DFT results

PBE0@PBE predicts that the (111) surface plane of vacancy-ordered double perovskite rubidium hexabromostannate(IV) (d_slab = 6.1 Å) has an electron affinity of 4.02 eV.
r²SCAN+rVV10 gives a sheet of α-SnO (P4/nmm) (3 layers) an electron affinity of 3.74 eV. When SnO (P4/nmm) is measured, the electron affinity is 3.8 eV (printed film about 4 nm thick, UPS).
PBEsol predicts that yttrium vanadate(110) (#141) (d_slab = 5.0 Å) has an electron affinity of 4.45 eV.
LDA gives a sheet of SnGeSe2 (Pmc21) (1 layer) (remark: doubtful) an electron affinity of 4.08 eV.